Simulation summary

With WC, we obtain for Ag5Mg5Sr2 in Pmmm, #47 a formation energy of -0.3 eV/atom. Calculations on In2Rh (1 1 1) in Fm-3m, #225 (slab thickness = 14.5 Å) with DFT (PBEsol) (remark: doubtful) yield a density of states within about 0.2 eV of the Fermi level of 0.597 states/eV per atom. With EV93, we obtain for Ag substituting for Sr in SrZrO3 in Pnma (1 in 8) a net spin moment of the cell of 0.997 μB and a largest spin moment on one atom of 0.311 μB. Calculations on MnPdPtO6 in P312 with rev-vdW-DF2 yield a bulk modulus of 72 GPa.